DFT results

At the DFT (r2SCAN) level, an O atom (bonded to 3 Ga and 1 Zn; 3.34 Å from the defect) at an O vacancy holding two H (charge 0; as two H on metals; the missing O was bonded to 3 Ga; nearest metals Ga at 1.7 Å, Ga at 1.9 Å, Ga at 2.1 Å, Zn at 2.9 Å and Ga at 3.0 Å) in a-GaZnO (Ga:Zn = 5:1) (remark: not checked against measurements; a learned potential made the glass; with the core hole its sign may differ) shows an initial-state O 1s core-level shift (CLS) from the mean O binding energy in the defect-free film of -0.04 eV and an initial-state chemical shift of the O 1s XPS binding energy from the same atom's defect-free value of 0.12 eV. According to DFT (r2SCAN), an O atom (bonded to 2 In and 2 Zn; 3.37 Å from the defect) at interstitial H (charge +1; as a hydroxyl; nearest metals Zn at 2.5 Å, In at 2.6 Å, Zn at 2.7 Å, Ga at 2.9 Å and Zn at 2.9 Å) in a-In–Ga–Zn–O with cation ratio In:Ga:Zn = 2:1:1 (remark: not checked against measurements; a learned potential made the glass; includes a lasting rearrangement of the glass; without the cell's charged background, about 0.2 eV higher per unit of positive charge; with the core hole its sign may differ) has an initial-state O 1s core-level shift (CLS) from the mean O binding energy in the defect-free film of -0.27 eV and an initial-state chemical shift of the O 1s XPS binding energy from the same atom's defect-free value of 0.18 eV. According to DFT (r2SCAN), an O atom (bonded to 3 Ga; 3.96 Å from the defect) at interstitial H (charge -1; as H on metal; nearest metals Ga at 1.6 Å, Ga at 2.5 Å, Ga at 3.0 Å, Ga at 3.2 Å and Ga at 3.3 Å) in amorphous form of Ga2O3 (remark: not checked against measurements; a learned potential made the glass; usually not the lowest form at this charge; includes a lasting rearrangement of the glass; without the cell's charged background, about 0.2 eV higher per unit of positive charge; with the core hole its sign may differ) has an initial-state O 1s core-level shift (CLS) from the mean O binding energy in the defect-free film of 0.06 eV and an initial-state chemical shift of the O 1s XPS binding energy from the same atom's defect-free value of -0.41 eV. According to DFT (r2SCAN), an O atom (bonded to 1 In, 1 Ga and 1 Zn; 3.01 Å from the defect) at interstitial H (charge -1; as H on metal; nearest metals Ga at 1.5 Å, Ga at 2.6 Å, Ga at 2.8 Å, Ga at 3.4 Å and Zn at 3.4 Å) in a-In–Ga–Zn–O with cation ratio In:Ga:Zn = 1:2:1 (remark: not checked against measurements; a learned potential made the glass; usually not the lowest form at this charge; includes a lasting rearrangement of the glass; without the cell's charged background, about 0.2 eV higher per unit of positive charge; with the core hole its sign may differ) has an initial-state O 1s core-level shift (CLS) from the mean O binding energy in the defect-free film of -0.45 eV and an initial-state chemical shift of the O 1s XPS binding energy from the same atom's defect-free value of 0.07 eV. At the DFT (r2SCAN) level, an O atom (bonded to 3 In and 1 Ga; 3.49 Å from the defect) at an O vacancy holding one H (charge -1; as H on metal; the missing O was bonded to 2 In and 2 Ga; nearest metals In at 1.6 Å, In at 2.0 Å, Ga at 2.2 Å, Ga at 3.0 Å and Ga at 3.3 Å) in amorphous In-Ga oxide (In:Ga = 2:1) (remark: not checked against measurements; a learned potential made the glass; it may ionize in a larger cell; metals trap two of the electrons, and in HSE06 such forms are almost never as stable as charge +1; includes a lasting rearrangement of the glass; without the cell's charged background, about 0.2 eV higher per unit of positive charge; with the core hole its sign may differ) shows an initial-state O 1s core-level shift (CLS) from the mean O binding energy in the defect-free film of -0.15 eV and an initial-state chemical shift of the O 1s XPS binding energy from the same atom's defect-free value of -0.30 eV. According to DFT (r2SCAN), an O atom (bonded to 2 In and 2 Zn; 2.83 Å from the defect) at interstitial H (charge -1; as H on metal; nearest metals Zn at 1.7 Å, In at 1.9 Å, Zn at 2.7 Å, Zn at 2.8 Å and Zn at 3.0 Å) in a-InZnO (In:Zn = 1:5) (remark: not checked against measurements; a learned potential made the glass; usually not the lowest form at this charge; includes a lasting rearrangement of the glass; without the cell's charged background, about 0.2 eV higher per unit of positive charge; with the core hole its sign may differ) has an initial-state O 1s core-level shift (CLS) from the mean O binding energy in the defect-free film of -0.06 eV and an initial-state chemical shift of the O 1s XPS binding energy from the same atom's defect-free value of 0.13 eV. According to DFT (r2SCAN), an O atom (bonded to 1 In and 3 Ga; 2.94 Å from the defect) at an O vacancy (charge 0; the missing O was bonded to 3 Ga and 1 Zn; nearest metals Ga at 1.4 Å, Ga at 1.8 Å, Ga at 2.4 Å, Zn at 2.5 Å and Ga at 3.7 Å) in a-In–Ga–Zn–O with cation ratio In:Ga:Zn = 1:4:1 (remark: not checked against measurements; a learned potential made the glass; with the core hole its sign may differ) has an initial-state O 1s core-level shift (CLS) from the mean O binding energy in the defect-free film of -0.29 eV and an initial-state chemical shift of the O 1s XPS binding energy from the same atom's defect-free value of -0.18 eV. At the DFT (r2SCAN) level, an O atom (bonded to 1 In and 2 Zn; 2.78 Å from the defect) at an O vacancy holding one H (charge -1; as H on metal; the missing O was bonded to 2 Ga and 1 Zn; nearest metals Ga at 1.5 Å, Ga at 1.7 Å, Zn at 2.1 Å, Zn at 3.2 Å and Zn at 3.4 Å) in a-In–Ga–Zn–O with cation ratio In:Ga:Zn = 1:1:2 (remark: not checked against measurements; a learned potential made the glass; metals trap two of the electrons, and in HSE06 such forms are almost never as stable as charge +1; without the cell's charged background, about 0.2 eV higher per unit of positive charge; with the core hole its sign may differ) shows an initial-state O 1s core-level shift (CLS) from the mean O binding energy in the defect-free film of -0.65 eV and an initial-state chemical shift of the O 1s XPS binding energy from the same atom's defect-free value of 0.01 eV. According to DFT (r2SCAN), an O atom (bonded to 3 Ga; 2.31 Å from the defect) at an O vacancy (charge +2; the missing O was bonded to 4 Ga; nearest metals Ga at 2.1 Å, Ga at 2.3 Å, Ga at 2.4 Å, Ga at 2.7 Å and Ga at 3.1 Å) in a-InGaO (In:Ga = 1:5) (remark: not checked against measurements; a learned potential made the glass; includes a lasting rearrangement of the glass; without the cell's charged background, about 0.2 eV higher per unit of positive charge; with the core hole its sign may differ) has an initial-state O 1s core-level shift (CLS) from the mean O binding energy in the defect-free film of 0.88 eV and an initial-state chemical shift of the O 1s XPS binding energy from the same atom's defect-free value of 0.74 eV. According to DFT (r2SCAN), an O atom (bonded to 2 In and 2 Ga; 2.84 Å from the defect) at interstitial H (charge -1; as H on metal; nearest metals Ga at 1.6 Å, In at 2.3 Å, In at 3.0 Å, Ga at 3.4 Å and In at 3.5 Å) in a-InGaO (In:Ga = 3:1) (remark: not checked against measurements; a learned potential made the glass; usually not the lowest form at this charge; includes a lasting rearrangement of the glass; without the cell's charged background, about 0.2 eV higher per unit of positive charge; with the core hole its sign may differ) has an initial-state O 1s core-level shift (CLS) from the mean O binding energy in the defect-free film of 0.35 eV and an initial-state chemical shift of the O 1s XPS binding energy from the same atom's defect-free value of 0.10 eV. At the DFT (r2SCAN) level, an O atom (bonded to 3 In; 3.31 Å from the defect) (the higher in shift of 2 such) at interstitial H (charge +1; as a hydroxyl; nearest metals In at 2.7 Å, In at 2.7 Å, In at 2.7 Å, In at 3.2 Å and In at 3.8 Å) in amorphous In2O3 (remark: not checked against measurements; a learned potential made the glass; the structure isn't a minimum in HSE06; without the cell's charged background, about 0.2 eV higher per unit of positive charge; with the core hole its sign may differ) shows an initial-state O 1s core-level shift (CLS) from the mean O binding energy in the defect-free film of -0.19 eV and an initial-state chemical shift of the O 1s XPS binding energy from the same atom's defect-free value of 0.32 eV. At the DFT (r2SCAN) level, an O atom (bonded to 1 In, 1 Ga and 1 Zn; 2.56 Å from the defect) at an O vacancy holding two H (charge 0; as two H on metals; the missing O was bonded to 2 In and 1 Ga; nearest metals Ga at 1.8 Å, In at 2.1 Å, In at 2.5 Å, Ga at 3.0 Å and Zn at 3.0 Å) in a-In–Ga–Zn–O with cation ratio In:Ga:Zn = 2:3:1 (remark: not checked against measurements; a learned potential made the glass; with the core hole its sign may differ) shows an initial-state O 1s core-level shift (CLS) from the mean O binding energy in the defect-free film of -0.10 eV and an initial-state chemical shift of the O 1s XPS binding energy from the same atom's defect-free value of 0.24 eV. According to DFT (r2SCAN), an O atom (bonded to 2 In and 1 Ga; 2.76 Å from the defect) at interstitial H (charge -1; as a hydroxyl; nearest metals Ga at 2.3 Å, Ga at 2.6 Å, In at 2.6 Å, Ga at 2.7 Å and In at 2.7 Å) in a-InGaO (In:Ga = 1:1) (remark: not checked against measurements; a learned potential made the glass; metals trap two of the electrons, and in HSE06 such forms are almost never as stable as charge +1; includes a lasting rearrangement of the glass; without the cell's charged background, about 0.2 eV higher per unit of positive charge; with the core hole its sign may differ) has an initial-state O 1s core-level shift (CLS) from the mean O binding energy in the defect-free film of -0.21 eV and an initial-state chemical shift of the O 1s XPS binding energy from the same atom's defect-free value of -0.15 eV. At the DFT (r2SCAN) level, an O atom (bonded to 1 In, 1 Ga and 2 Zn; to 1 Ga and 2 Zn without the defect; 3.56 Å from the defect) at interstitial H (charge -1; as a hydroxyl; nearest metals Zn at 2.5 Å, Zn at 2.6 Å, In at 2.7 Å, In at 2.8 Å and In at 3.1 Å) in amorphous In-Ga-Zn oxide (In:Ga:Zn = 1:3:6) (remark: not checked against measurements; a learned potential made the glass; metals trap two of the electrons, and in HSE06 such forms are almost never as stable as charge +1; without the cell's charged background, about 0.2 eV higher per unit of positive charge; with the core hole its sign may differ) shows an initial-state O 1s core-level shift (CLS) from the mean O binding energy in the defect-free film of -0.04 eV and an initial-state chemical shift of the O 1s XPS binding energy from the same atom's defect-free value of 0.34 eV. According to DFT (r2SCAN), an O atom (bonded to 1 Ga and 2 Zn; 3.88 Å from the defect) at interstitial H (charge +1; as a hydroxyl; nearest metals Zn at 2.3 Å, Zn at 2.3 Å, Zn at 2.5 Å, Zn at 2.6 Å and Zn at 2.6 Å) in amorphous Ga-Zn oxide (Ga:Zn = 1:5) (remark: not checked against measurements; a learned potential made the glass; without the cell's charged background, about 0.2 eV higher per unit of positive charge; with the core hole its sign may differ) has an initial-state O 1s core-level shift (CLS) from the mean O binding energy in the defect-free film of -0.17 eV and an initial-state chemical shift of the O 1s XPS binding energy from the same atom's defect-free value of 0.16 eV. At the DFT (r2SCAN) level, an O atom (bonded to 2 In and 1 Zn; to 2 In and 2 Zn without the defect; 2.60 Å from the defect) at interstitial H (charge -1; as H on metal; nearest metals Zn at 1.6 Å, In at 2.0 Å, Zn at 2.4 Å, Zn at 2.6 Å and Zn at 3.2 Å) in a-In–Ga–Zn–O with cation ratio In:Ga:Zn = 5:1:6 (remark: not checked against measurements; a learned potential made the glass; usually not the lowest form at this charge; includes a lasting rearrangement of the glass; without the cell's charged background, about 0.2 eV higher per unit of positive charge; with the core hole its sign may differ) shows an initial-state O 1s core-level shift (CLS) from the mean O binding energy in the defect-free film of -0.25 eV and an initial-state chemical shift of the O 1s XPS binding energy from the same atom's defect-free value of 0.10 eV. According to DFT (r2SCAN), an O atom (bonded to 3 In; to 4 In without the defect; 2.47 Å from the defect) at an O vacancy holding two H (charge +2; as one H on metal and a hydroxyl; the missing O was bonded to 4 In; nearest metals In at 2.1 Å, In at 2.3 Å, In at 2.3 Å, In at 2.7 Å and Zn at 3.7 Å) in a-InZnO (In:Zn = 2:1) (remark: not checked against measurements; a learned potential made the glass; without the cell's charged background, about 0.2 eV higher per unit of positive charge; with the core hole its sign may differ) has an initial-state O 1s core-level shift (CLS) from the mean O binding energy in the defect-free film of -0.25 eV and an initial-state chemical shift of the O 1s XPS binding energy from the same atom's defect-free value of 0.23 eV. According to DFT (r2SCAN), an O atom (bonded to 3 Zn; to 4 Zn without the defect; 3.65 Å from the defect) at an O vacancy (charge +2; the missing O was bonded to 1 In, 1 Ga and 2 Zn; nearest metals Zn at 2.2 Å, Ga at 2.3 Å, Zn at 2.4 Å, In at 2.6 Å and Zn at 3.4 Å) in amorphous In-Ga-Zn oxide (In:Ga:Zn = 2:1:3) (remark: not checked against measurements; a learned potential made the glass; without the cell's charged background, about 0.2 eV higher per unit of positive charge; with the core hole its sign may differ) has an initial-state O 1s core-level shift (CLS) from the mean O binding energy in the defect-free film of -0.74 eV and an initial-state chemical shift of the O 1s XPS binding energy from the same atom's defect-free value of -0.61 eV. At the DFT (r2SCAN) level, an O atom (bonded to 2 Ga and 1 Zn; 2.88 Å from the defect) at an O vacancy with one H 2.5 Å away (charge -1; as H on metal; the missing O was bonded to 4 In; the metals nearest to the vacant site are In at 1.9 Å, In at 2.0 Å, In at 2.5 Å, In at 2.7 Å and Ga at 3.6 Å) in a-InGaZnO4 at a low density of 5.53 g/cm³ (remark: not checked against measurements; a learned potential made the glass; metals trap two of the electrons, and in HSE06 such forms are almost never as stable as charge +1; includes a lasting rearrangement of the glass; without the cell's charged background, about 0.2 eV higher per unit of positive charge; with the core hole its sign may differ) shows an initial-state O 1s core-level shift (CLS) from the mean O binding energy in the defect-free film of -0.03 eV and an initial-state chemical shift of the O 1s XPS binding energy from the same atom's defect-free value of -0.11 eV. According to DFT (r2SCAN), an O atom (neighbours Zn at 2.09 Å (which has 4 O), In at 2.13 Å (6 O), In at 2.15 Å (5 O), In at 2.23 Å (6 O); 3.03 Å from the defect) at interstitial H (charge -1; as H on metal; nearest metals Zn at 1.7 Å, In at 2.0 Å, Ga at 3.0 Å, In at 3.3 Å and Zn at 3.4 Å) in amorphous In-Ga-Zn oxide (In:Ga:Zn = 3:2:1) (remark: not checked against measurements; a learned potential made the glass; usually not the lowest form at this charge; includes a lasting rearrangement of the glass; without the cell's charged background, about 0.2 eV higher per unit of positive charge; with the core hole its sign may differ) has an initial-state O 1s core-level shift (CLS) from the mean O binding energy in the defect-free film of -0.49 eV and an initial-state chemical shift of the O 1s XPS binding energy from the same atom's defect-free value of -0.40 eV. At the DFT (r2SCAN) level, an O atom (bonded to 1 Ga and 2 Zn; 2.01 Å from the defect) at interstitial H (charge -1; as a hydroxyl; nearest metals Ga at 2.5 Å, Zn at 2.6 Å, Ga at 2.7 Å, Zn at 2.7 Å and Zn at 2.9 Å) in amorphous Ga-Zn oxide (Ga:Zn = 2:1) (remark: not checked against measurements; a learned potential made the glass; metals trap two of the electrons; includes a lasting rearrangement of the glass; without the cell's charged background, about 0.2 eV higher per unit of positive charge; with the core hole its sign may differ) shows an initial-state O 1s core-level shift (CLS) from the mean O binding energy in the defect-free film of -0.45 eV and an initial-state chemical shift of the O 1s XPS binding energy from the same atom's defect-free value of -0.03 eV. According to DFT (r2SCAN), an O atom (bonded to 1 Ga and 3 Zn; 3.34 Å from the defect) at an O vacancy holding one H (charge -1; as H on metal; the missing O was bonded to 2 Ga and 1 Zn; nearest metals Zn at 1.7 Å, Ga at 1.9 Å, Zn at 2.5 Å, Zn at 3.0 Å and Ga at 3.1 Å) in amorphous Ga-Zn oxide (Ga:Zn = 1:1) (remark: not checked against measurements; a learned potential made the glass; metals trap two of the electrons; includes a lasting rearrangement of the glass; without the cell's charged background, about 0.2 eV higher per unit of positive charge; with the core hole its sign may differ) has an initial-state O 1s core-level shift (CLS) from the mean O binding energy in the defect-free film of 0.50 eV and an initial-state chemical shift of the O 1s XPS binding energy from the same atom's defect-free value of 0.08 eV. According to DFT (r2SCAN), an O atom (bonded to 2 In and 2 Zn; 3.36 Å from the defect) at an O vacancy (charge 0; the missing O was bonded to 3 In and 1 Zn; nearest metals Zn at 1.7 Å, In at 2.0 Å, In at 2.2 Å, In at 2.8 Å and Zn at 3.0 Å) in amorphous In-Ga-Zn oxide (In:Ga:Zn = 5:1:3) (remark: not checked against measurements; a learned potential made the glass; it may ionize in a larger cell; with the core hole its sign may differ) has an initial-state O 1s core-level shift (CLS) from the mean O binding energy in the defect-free film of -0.01 eV and an initial-state chemical shift of the O 1s XPS binding energy from the same atom's defect-free value of -0.09 eV. According to DFT (r2SCAN), an O atom (bonded to 3 Ga; 3.38 Å from the defect) at an O vacancy (charge +2; the missing O was bonded to 3 Ga; nearest metals Ga at 1.8 Å, Ga at 2.1 Å, Ga at 2.8 Å, In at 3.1 Å and Ga at 3.5 Å) in amorphous In-Ga oxide (In:Ga = 1:2) (remark: not checked against measurements; a learned potential made the glass; without the cell's charged background, about 0.2 eV higher per unit of positive charge; with the core hole its sign may differ) has an initial-state O 1s core-level shift (CLS) from the mean O binding energy in the defect-free film of 0.48 eV and an initial-state chemical shift of the O 1s XPS binding energy from the same atom's defect-free value of 0.26 eV.